We ran HSE06 on CsLaS2 in R-3m and found that its calculated bandgap is 3.32 eV.
We ran r2SCAN+rVV10 on tungsten sulfoselenide (WSeS) in R3m and found that its ε_s is 11.4.